Calculated properties

GeO$_3$Zn ilmenite, (11$\bar{2}$0) in-plane biaxial strain of +1.5% by r2SCAN meta-GGA → average volume per atom 10.1 Å³/atom